formula, system, method, remark, result
"methylated amorphous SiO2 (a model of SiOCH), with 2.8 Si-CH3 and 1.4 OH per nm²", "Hf(NO3)4 adsorbed, 1.45 nm² cell", transition-state theory on ωB97M-V//r2SCAN+rVV10, not checked against measurements; one patch of a glass that a learned potential made; the slab may have a lower form, "Arrhenius activation energy of molecular desorption at 250 °C 1.01 eV; lg(k_des/s⁻¹), molecular desorption, T = 150 °C 7.3; lg(k_des/s⁻¹), molecular desorption, T = 250 °C 9.6; lg(k_des/s⁻¹), molecular desorption, T = 350 °C 11.2; lg(k_des/s⁻¹), molecular desorption, T = 450 °C 12.3"
amorphous Si3N4 with 4.3 NH2 and 4.3 NH per nm², "tricarbonyl(trimethylenemethane)ruthenium adsorbed on a full inhibitor layer of butyltrihydroxysilane (bound by Si(nBu)(OH)3 + NH2* → SiC4H11O3* + NH3; 3.4 per nm²), less one molecule per cell,, 1.16 nm² cell", transition-state theory on HSE06-D3(BJ)//r2SCAN+rVV10, not checked against measurements; one patch of a glass that a learned potential made; the reference layer relaxed to a lower form; the slab has a lower form; with estimated vibrations, "Arrhenius activation energy of molecular desorption at 250 °C 0.59 eV; lg(k_des/s⁻¹), molecular desorption, T = 150 °C 10.5; lg(k_des/s⁻¹), molecular desorption, T = 250 °C 11.9; lg(k_des/s⁻¹), molecular desorption, T = 350 °C 12.8"
bare W(110) slab, "MoCl5 adsorbed on a full inhibitor layer of tris(dimethylamino)(methyl)silane (bound by SiMe(NMe2)3 → SiC5H15N2* + C2H6N*; 1.3 per nm²), A = 1.48 nm² per cell", transition-state theory on optB88-vdW//r2SCAN+rVV10, "not checked against measurements; the inhibitors move aside, over an unknown barrier; with estimated vibrations", "Arrhenius activation energy of molecular desorption at 400 °C 2.72 eV; lg(k_des/s⁻¹), molecular desorption, T = 250 °C -7.6; lg(k_des/s⁻¹), molecular desorption, T = 400 °C -1.7; lg(k_des/s⁻¹), molecular desorption, T = 550 °C 2.0"
non-crystalline Al2O3 with 7.2 surface OH groups per square nanometer, "tricarbonyl(trimethylenemethane)ruthenium adsorbed on a full inhibitor layer of butylphosphonic acid (bound by BuPO3H2 + OH* → PC4H10O3* + H2O; 5.4 per nm²), less one molecule per cell,, A = 1.11 nm² per cell", transition-state theory on optB88-vdW//r2SCAN+rVV10, not checked against measurements; one patch of a glass that a learned potential made; the reference layer relaxed to a lower form; the slab has a lower form; with estimated vibrations, "Arrhenius activation energy of molecular desorption at 250 °C 0.69 eV; lg(k_des/s⁻¹), molecular desorption, T = 150 °C 9.3; lg(k_des/s⁻¹), molecular desorption, T = 250 °C 10.9; lg(k_des/s⁻¹), molecular desorption, T = 350 °C 11.9"